Compound; Symmetry; Theory; Remark; Result
Sn₃SeS₅; #146; HISS; -; computed smallest direct gap 2.552 eV
TaZnAl₂; #119; LDA+SOC; -; volume 15.0 Å³ per atom
Lu₄N₂O₃; #12; DFT (PBEsol); -; mean electron effective mass 0.82 electron masses
ZnAlGaSe₃Te; #1; r2SCAN+D4; doubtful: it includes the strain energy of another functional's geometry; formation energy -0.77 eV per atom